Simulation summary

Compound  Symmetry  System  lab value  Functional  Remark  Surface energy [J/m²]
rutile SnO2  P42/mnm  (100) surface, 12.1 Å film  -  r2SCAN  -  1.5
hexagonal close-packed Ti  -  (0001)-oriented surface, film 20.9 angstroms in thickness  Ti (P63/mmc): mean surface energy 1.7 J/m²  r2SCAN  -  2.2
tetragonal MgF$_2$  -  (110)-oriented surface, film 9.8 angstroms in thickness  -  PET-OMat-S (machine-learned potential)  -  0.7
alpha-Ta2C  P-3m1  (10-10) surface, 13.4 Å film  -  PBE  doubtful: it includes the strain energy of another functional's geometry  3.8
Ru$_2$Al$_3$  I4/mmm  (001)-oriented surface, film 21.4 angstroms in thickness  -  optB86b-vdW  doubtful: it includes the strain energy of another functional's geometry  1.5
orthorhombic Mo$_2$C  -  (001)-oriented surface, film 7.8 angstroms in thickness  -  PBEsol  -  3.6
Al2Cu  P-3m1  (10-10) surface, 4.9 Å film  -  PET-OMat-S (machine-learned potential)  -  1.0
InScNP  R3m  (11$\bar{2}$0)-oriented surface, film 5.6 angstroms in thickness  -  PET-MAD-S 1.6+D3(BJ) (machine-learned potential)  -  1.1
rock-salt LiH  -  (110)-oriented surface, film 9.9 angstroms in thickness  -  PET-OMat-S (machine-learned potential)  -  0.7
Y$_2$Ni$_2$BiSb  R3m  (11$\bar{2}$0)-oriented surface, film 4.5 angstroms in thickness  -  BLYP  doubtful: it includes the strain energy of another functional's geometry  0.9
Cu$_2$PBr  R3m  (11$\bar{2}$0)-oriented surface, film 3.6 angstroms in thickness  -  PBE  -  0.2
MgHgZnTe$_3$  P3m1  (11$\bar{2}$0)-oriented surface, film 4.5 angstroms in thickness  -  PBEsol  -  0.2
MgZn$_3$O$_4$  P3m1  (11$\bar{2}$0)-oriented surface, film 8.1 angstroms in thickness  -  rigid-ion Morse (force field)  -  1.3
Ru$_2$CoPtAl$_4$  P4/mmm  (110)-oriented surface, film 6.3 angstroms in thickness  -  PBEsol  -  2.2
B2 TiRu  Pm$\bar{3}$m  (110)-oriented surface, film 8.6 angstroms in thickness  -  LDA  doubtful: it includes the strain energy of another functional's geometry  3.0
WMoSi$_4$  P2$_1$/m  (010)-oriented surface, film 9.0 angstroms in thickness  -  PBE  doubtful: it includes the strain energy of another functional's geometry  2.3
SiC  P63/mmc  (10-10) surface, 5.0 Å film  SiC (hexagonal, P63mc): mean surface energy 3 J/m²  PET-OMat-S (machine-learned potential)  -  2.4
W$_2$MoSi$_6$  C2/m  (110)-oriented surface, film 8.5 angstroms in thickness  -  SevenNet-l3i5 (machine-learned potential)  -  1.9
beta-Si3N4  P63/m  (0001) surface, 7.3 Å film  Si3N4 (phase not stated): mean surface energy 1.8 J/m² (clean powder)  PBE  doubtful: it includes the strain energy of another functional's geometry  2.7
TaWN2  P3m1  (11-20) surface, 9.1 Å film  -  PBEsol  -  1.4
WMoGeSi3  P4mm  (110) surface, 4.6 Å film  -  PBEsol  -  2.3
NbSiC$_2$  R3m  (11$\bar{2}$0)-oriented surface, film 8.0 angstroms in thickness  -  r2SCAN+rVV10  doubtful: it includes the strain energy of another functional's geometry  2.0
LaCu$_2$Ge$_2$  I4/mmm  (100)-oriented surface, film 8.5 angstroms in thickness  -  PBEsol  doubtful: it includes the strain energy of another functional's geometry  1.5
AlSb  -  (110)-oriented surface, film 17.4 angstroms in thickness  -  WC  doubtful: it includes the strain energy of another functional's geometry  0.6